DFT results

MnFe6PtNi8 [I4mm, no. 107]
functional: PBEsol
formation energy from the elements: 0.0 eV atom⁻¹

SrLa2RuO6 [R-3, no. 148], Cl on the O site, 1 of 24 replaced
functional: evGW0@r2SCAN
remark: doubtful
theoretical largest Eg near the Fermi energy: 1.480 eV
theoretical occupied-unoccupied gap: 1.480 eV

Au6Ag5Ge [C2/m, no. 12]
functional: PBEsol
theoretical band-gap energy: 0.0 eV

zirconium diselenide [P4/nmm, no. 129], Bi on the Se site (8-fold site), 1 of 16 replaced
functional: PBEsol
substitutional energy: 2.1 eV

Ti5Ge2Si [Fmmm, no. 69], Bi on the Si site, 1 of 4 replaced
functional: TM
D(E) averaged from about 0.4 eV below to about 0.4 eV above EF: 1.050 states/eV per atom

ordered As2S1.5Te1.5 [Cm, no. 8], freestanding sheet, 2L
functional: rev-vdW-DF2
remark: doubtful
valence band maximum below the vacuum level: 6.1 eV

Zr4O [Pm-3m, no. 221]
functional: PBEsol
D(E) averaged from about 0.4 eV below to about 0.4 eV above EF: 0.833 states/eV per atom

SrGe2I6, neutral I vacancy (next to 1 Ge and 2 Sr) in a sheet, 27-site supercell
functional: HSE12s
remark: doubtful
conduction band minimum below the vacuum level: 3.7 eV